Computed values

## a shorted capacitor of polar (Pca21) Hf0.5Zr0.5O2 (001) between HfN(001) electrodes, 8 cation planes thick, ordered alloy, rock-salt HfN strained to fit the film, abrupt single-domain model, polarization counted from cubic fluorite, at the interface that the polarization points toward
r²SCAN+rVV10 results
remark: not checked against measurements; the film became distorted at an interface
distance between the film's outermost cation plane and the first electrode plane: 2.55 Å
first-layer buckling of the electrode: 0.34 Å
total Bader charge in the interface-side half of the electrode slab: 0.22 e/nm²
avg. Bader charge, outermost film O: -1.36 e
signed distance from the film's outermost cation plane to its outermost oxygen atom (outward positive): 0.57 Å

## polar Pca2_1 Hf0.5Zr0.5O2(001) slab between the (110) faces of two molybdenum electrodes shorted together, 8 cation planes thick, ordered alloy, bcc Mo strained to fit the film, abrupt single-domain model, polarization counted from cubic fluorite, with Hf in place of all the outermost cations at its top interface, polarized away from the top interface, at the interface that the polarization points toward
r²SCAN+rVV10 results
remark: not checked against measurements
distance between the film's outermost cation plane and the first electrode plane: 2.57 Å
first-layer buckling of the electrode: 0.36 Å
total Bader charge in the interface-side half of the electrode slab: 0.27 e/nm²
avg. Bader charge, outermost film O: -1.26 e
signed distance from the film's outermost cation plane to its outermost oxygen atom (outward positive): 1.11 Å

## polar Pca2_1 HfO2(001) slab between the (110) faces of two molybdenum electrodes shorted together, 8 cation planes thick, bcc Mo strained to fit the film, abrupt single-domain model, polarization counted from cubic fluorite, with 1 O removed for each outermost cation at its top interface, polarized toward the top interface, at the interface that the polarization points away from
r²SCAN+rVV10 results
remark: not checked against measurements
distance between the film's outermost cation plane and the first electrode plane: 2.75 Å
first-layer buckling of the electrode: 0.29 Å
total Bader charge in the interface-side half of the electrode slab: 2.85 e/nm²
avg. Bader charge, outermost film O: -1.25 e
signed distance from the film's outermost cation plane to its outermost oxygen atom (outward positive): 1.44 Å

## polar Pca2_1 Hf0.5Zr0.5O2(111) slab between the (0001) faces of two ruthenium electrodes shorted together, 6 cation planes thick, ordered alloy, hcp Ru strained to fit the film, abrupt single-domain model, polarization counted from cubic fluorite, with Ta in place of the metal of the electrode's first plane at its top interface, polarized toward the top interface, at the interface that the polarization points away from
r²SCAN+rVV10 results
remark: not checked against measurements; the film became distorted at an interface
distance between the film's outermost cation plane and the first electrode plane: 2.86 Å
first-layer buckling of the electrode: 0.14 Å
total Bader charge in the interface-side half of the electrode slab: 1.19 e/nm²
avg. Bader charge, outermost film O: -1.25 e
signed distance from the film's outermost cation plane to its outermost oxygen atom (outward positive): 0.94 Å